Within HSE06 on r2SCAN geometries, cubic In$_{2}$O$_{3}$ (Ia-3) doped with 1.9×10²¹ cm⁻³ Ge (6.25% of the In sites) (periodic array of neutral dopants, site beside 6 O, at the undoped r2SCAN lattice, site symmetry -3, no spin-orbit coupling) (remark: not checked against measurements; another form is close in energy, and other methods may prefer it) is found to have a shift of the lowest VBM sublevel (doped − undoped) of -0.084 eV, a spectral weight of the lowest sublevel of the split valence band edge of 15 %, a shift of the second-lowest VBM sublevel (doped − undoped) of -0.017 eV and a spectral weight (SW) of the second lowest of the levels split from the top of the valence band of 71 %.
Within r²SCAN, a Ga atom (neighbours O at 1.91, 1.92, 1.94, 1.96 and 1.97 Å; nearest metal Ga at 3.15 Å; 4.36 Å from the defect) at an O vacancy (charge +1; the missing O was bonded to 4 Ga; nearest metals Ga at 1.9 Å, Ga at 2.2 Å, Ga at 2.3 Å, Ga at 2.4 Å and Ga at 3.5 Å) in amorphous indium-gallium oxide (1:5 In:Ga) (remark: not checked against measurements; a learned potential made the glass; it may ionize in a larger cell; this method's Ga and In couplings were 30 to 70% too small in two measured radicals; the isotropic part lacks core polarization; this form is never the stable one in HSE06) is found to have a Fermi contact term of the ⁶⁹Ga nucleus of 176 MHz, a ⁶⁹Ga principal hyperfine coupling (smallest in magnitude) of 173 MHz, a ⁶⁹Ga HFC tensor principal value of intermediate magnitude of 173 MHz and a ⁶⁹Ga hyperfine coupling A$_{zz}$ (largest-magnitude principal value) of 181 MHz.
HfCl4 adsorbed on a full inhibitor layer of iodoethane (bound by EtI → C2H5* + I*; 2.7 per nm²), less one molecule per cell, on clean Cu(111) (1.48 nm² cell) was studied in r2SCAN+rVV10 (remark: not checked against measurements), where its adsorption energy of the intact molecule, negative when bound equals -1.37 eV.
An O atom (neighbours Ga at 1.88 Å (which has 4 O), Zn at 1.91 Å (5 O), In at 2.06 Å (5 O); 2.45 Å from the defect) at an O vacancy holding one H (charge -1; as H on metal; the missing O was bonded to 1 In, 1 Ga and 2 Zn; nearest metals Zn at 1.9 Å, Ga at 1.9 Å, In at 2.3 Å, Zn at 2.4 Å and Ga at 3.5 Å) in amorphous InGaZnO4 of low density (5.53 g/cm³) was studied in r2SCAN ΔSCF (remark: not checked against measurements; a learned potential made the glass; it may ionize in a larger cell; metals trap two of the electrons, and in HSE06 such forms are almost never as stable as charge +1; without the cell's charged background, about 0.2 eV higher per unit of positive charge), where its O 1s core-level binding energy shift relative to the O average in the defect-free film equals -0.47 eV.
Within HSE06 ΔSCF, an N atom (bonded to 1 Al at 1.90 Å and 3 Ga at 1.96 Å; 1.0 Å into the Al0.5Ga0.5N from the interface at the Ga face (0001) of GaN) in a stack of coherently strained Al$_{0.5}$Ga$_{0.5}$N on GaN(0001) (remark: atoms' shifts narrowly missed their lab check; one small model of the interface; the alloy is an ordered stand-in; includes this model's interface dipole) is found to have a N 1s BE shift (reference: mean peak position inside the GaN) of 0.04 eV.
The reaction [C6H6N]* + MoO2Br2 → Br* + [C6H6N]MoO2Br at a full inhibitor layer of aniline (bound by aniline → C6H6N* + ½ H2; 4.5 per nm²) on bare TiN(100) surface (1.78 nm² cell) was studied in rev-vdW-DF2//r2SCAN+rVV10 (remark: not checked against measurements; in the adsorbed product the ligand only bridges to the surface; other bonds change too), where its E(adsorbed products) − E(separated reactants) equals 0.79 eV.
Within HSE, the O-site N dopant in a-Ga$_{2}$O$_{3}$ (at an O site originally bonded to Ga at 1.86 Å, Ga at 1.89 Å, Ga at 1.96 Å) (remark: a learned potential made the glass; not checked against measurements, and a related check on crystals missed; one site in one model) is found to have a reaction energy for filling the oxygen vacancy with ½N$_{2}$ (charge state 0 → -1, Fermi level at the CBM, negative if favorable) of -1.30 eV and a reaction energy for filling the oxygen vacancy with ½N$_{2}$ (charge state +2 → -1, Fermi level at the CBM, negative if favorable) of -2.51 eV.
A C atom (in C2F3O2; bonded to 3 F and C) of reacted CF3COOH (split into C2F3O2 (on Al) and H (on O)) on clean (0001)-oriented α-Al$_{2}$O$_{3}$ surface (coverage 0.73 per nm²) was studied in r2SCAN on r2SCAN+rVV10 geometries (remark: other products may be lower), where its ground-state QTAIM charge of C equals 1.77 e.
Within rev-vdW-DF2//r2SCAN+rVV10, the reaction Hf-O-H* + GaMe3 → Hf-O-GaMe2* + CH4 (next cycle's ligand exchange; following O-H* + HfCl4 → O-HfCl3* + HCl and then O-HfCl3* + H2O → O-HfCl2(OH)* + HCl and then O-HfCl2(OH)* + H2O → O-HfCl(OH)2* + HCl and then O-HfCl(OH)2* + H2O → O-Hf(OH)3* + HCl; the grafted Hf is bonded to one O and one OH of the surface) on α-cristobalite SiO2(101) with 4.9 single silanols per nm² (1.63 nm² cell) (remark: not checked against measurements) is found to have an adsorption energy before reaction (negative if bound) of -0.69 eV, an energy of reaction between isolated reactants and isolated products of -1.35 eV, a reaction energy from separated reactants to separated products, best site found of -1.46 eV, an E$_{rxn}$ with the gaseous product still adsorbed, relative to the separated reactants of -1.43 eV and a desorption energy of the volatile product of 0.09 eV.
Within RPBE, Al self-diffusion along the Σ5 (210)[001] symmetric tilt boundary in fcc Al (remark: the same calculation in r2SCAN missed its lab check) is found to have a vacancy migration barrier along [001] (Al vacancy) of 0.25 eV, a vacancy migration barrier along [1$\bar{2}$0] (Al vacancy) of 0.25 eV and an energy barrier for migration of aluminum self-interstitials parallel to [001] of 0.27 eV.
Within LAK on r2SCAN geometries, an O atom (neighbours Zn at 1.96 Å (which has 3 O), Zn at 1.97 Å (4 O), In at 2.11 Å (5 O), In at 2.16 Å (5 O); 2.71 Å from the defect) at an O vacancy (charge 0; the missing O was bonded to 2 In and 2 Zn; nearest metals Zn at 1.7 Å, In at 1.8 Å, In at 2.0 Å, Zn at 2.4 Å and Zn at 3.1 Å) in amorphous In-Ga-Zn-O (In:Ga:Zn = 5:1:6) (remark: such values missed their lab check; a learned potential made the glass) is found to have a ¹⁷O NMR quadrupolar coupling parameter C_Q of 1.77 MHz and a η (EFG) of 0.69.
Within ωB97M-V//r2SCAN+rVV10 with a CCSD(T) cluster correction, the reaction Si-H* + AlMe3 → Si-AlMe2* + CH4 (ligand exchange on a hydrogen-ended surface) on H-terminated Si(100)-(2×1) with one H per dimer atom (1.18 nm² cell) (remark: not checked against measurements) is found to have an activation energy with respect to the adsorbed reactant of 1.21 eV, a ΔE$_{TS}$ with reactants at infinite separation as reference of 0.68 eV, a reverse barrier from the adsorbed products of 1.62 eV and an overall reaction barrier, maximum energy rise from any state to a subsequent state, including product desorption of 1.21 eV.